Formula	Space group	Case	Theory	Calculated band gap [eV]
NiCu3La6	Amm2	+1% [010] uniaxial strain, lateral dimensions fixed	AM05	0.0
ThSe2Cl2	C2/m	(001) in-plane biaxial strain of -3%	DD-r²SCANH	2.6
AlGa2PAs2	I-4m2	at 1 GPa	B3PW91	2.5
SnIn2ZnO6	R3	+2.4% axial strain in the [0001] direction	HSE06	2.9
Ag2Sr	C2/m	-	PBEsol	0.0
ordered Ta3Mo0.5W1.5	Amm2	-	SG4	0.0
CaMgBa2Se4	P2/m	-	HISS	3.0
SnTi2PbO6	Amm2	(001) in-plane biaxial strain of +3.6%	r2SCAN	1.3
Mg2PbSrO2S2	P3m1	-	mBEEF	3.3
ZnCd6S2Se5	R3m	-	PBE0	2.2
Ge3Si2C	P3m1	+0.8% biaxial strain in the (11-20) plane	SG4	0.0
CuAl3As2Te2	P-4m2	on the lattice of CuGa3As2Te2	r²SCANh	1.7